clean β-Ga2O3(010) surface, surface Ga atom (bonded to 3 O, and to N of the adsorbate; 0.2 Å below the adsorbate-free surface's top heavy atom) beside reacted trisilylamine (split into H8NSi3 (on Ga and O) and H (on Ga)), adsorbed at a surface density of 0.73 × 10¹⁴ per cm² | HSE06 ΔSCF on r²SCAN+rVV10 geometries (remark: its lab check passed, but had no case like this; the surface is metastable, as it has a lower form; other products may be lower) | core-level Ga 2p3/2 binding-energy shift (relative to the substrate's own line) 0.04 eV